{"compound": "CoGa₂O₄", "space_group": "Fd3̄m", "system": "neutral interstitial Li atom (Liᵢ), 28-atom host supercell", "method": "HSE06 hybrid DFT", "remark": "doubtful", "calculated width of the largest electronic gap close to EF [eV]": 1.157, "measured": "CoGa2O4 (Fd-3m): optical gap = 3.55 eV (single crystal, melt-grown bulk, ellipsometry)"}
{"compound": "1T-LiS₂Ti", "system": "As replacing S (AsS), 25% As substitution", "method": "GGA-PBEsol", "cell parameter a [Å]": 3.404, "c-axis length [Å]": 6.346, "average nearest-neighbor distance at the 6-coordinate dopant site [Å]": 2.614, "per-atom volume change ΔV/V0 [%]": 3.633}
{"compound": "Hf₂S₆Sn", "system": "neutral vacant S site (VS) (next to 1 Hf and 2 Sn) in a sheet, 27-atom host supercell", "method": "HSE06 hybrid DFT", "calculated width of the largest electronic gap close to EF [eV]": 1.303, "calculated energy separation between the highest filled and lowest empty states [eV]": 1.303}
{"compound": "MgSr(110) slab", "space_group": "Pm3̄m", "system": "slab thickness = 14.8 Å", "method": "PET-OMAD-S (machine-learned potential)", "surface formation energy [J m⁻²]": 0.40}